Calculated properties

[HSE06] C replacing O in the TiN(001)/m-HfO2(010)/TiN(001) stack with 3.7 additional O per square nanometre, distance to the outermost electrode plane 9.9 Å, interface 1, in HfO2 (monoclinic), coordination 3 Hf, sheet density 9.4×10¹³ cm⁻² (remark: one site in one model; another charge is nearly as low): charge state at the electrode's Fermi level = -1 e, number of Bader electrons that the electrode gains from the defect = -0.43, length of the C atom's shortest bond, to Hf = 2.070 Å, Bader charge of the C atom = -1.50 e
[r²SCAN] F_O in the Ti3AlC(001)/m-HfO2(001)/Ti3AlC(001) stack, distance to the outermost electrode plane 5.4 Å, interface 1, in HfO2 (monoclinic), coordination 3 Hf, sheet density 7.5×10¹³ cm⁻² (remark: one site in one model; the charge is unsure): charge state at the electrode's Fermi level = 1 e